DFT results

[r²SCAN+rVV10] lithium orthothiophosphate (I-42m): density = 1.94 g/cm³, cohesive energy = 3.66 eV/atom
[r2SCAN] Bi1 Co2 O6 Sr1 (P1): energy of formation = -1.59 eV per atom